Simulation summary

crystal & space group & functional & remark & energy difference ΔE vs. the rutile-type polymorph [meV atom⁻¹] \\
\hline
α-quartz SiO2 & P3121 & SCAN & doubtful: it includes the strain energy of another functional's geometry & -115.7 \\